Relaxed structures from a DFT study of the gas-phase oxidative addition Rh(Me-amd)(CO) + HI → RhH(Me-amd)I(CO); Me-amd: N,N'-dimethylacetamidinate

They can include metastable forms and fragments. Learned potentials proposed many of the starting structures.

A free molecule (5 C, 10 H, 1 I, 2 N, 1 O and 1 Rh atoms, singlet), relaxed in ωB97X-D3(BJ):
20
pbc="F F F"
Rh -0.432 -1.659 -0.406
C 1.017 0.735 -2.03
H 1.014 1.838 -2.053
H 0.693 0.383 -3.02
H 2.061 0.401 -1.877
N 0.116 0.227 -1.024
C 0.038 0.703 0.219
C 0.606 2.019 0.667
H 1.705 1.954 0.724
H 0.353 2.811 -0.051
H 0.222 2.298 1.656
N -0.576 -0.177 0.989
C -0.846 -0.042 2.401
H -1.324 -0.968 2.749
H -1.535 0.796 2.603
H 0.073 0.106 2.996
C -0.199 -2.811 -1.875
O -0.086 -3.498 -2.773
H -1.801 -1.432 -0.952
I -1.1 -3.683 1.056

The reactants' complex (5 C, 10 H, 1 I, 2 N, 1 O and 1 Rh atoms, singlet), relaxed in ωB97X-D3(BJ):
20
pbc="F F F"
Rh -0.264 -1.659 -0.33
C 0.536 0.713 -2.313
H 0.294 0.112 -3.2
H 0.247 1.756 -2.531
H 1.633 0.682 -2.173
N -0.191 0.189 -1.179
C -0.151 0.766 0.02
C 0.445 2.124 0.271
H 1.545 2.052 0.269
H 0.127 2.534 1.238
H 0.156 2.824 -0.525
N -0.641 -0.045 0.95
C -0.502 0.231 2.362
H 0.552 0.305 2.692
H -0.967 -0.586 2.933
H -1.018 1.162 2.652
C 0.074 -2.735 -1.779
O 0.284 -3.381 -2.706
I -0.335 -3.606 1.37
H -1.823 -3.436 1.978
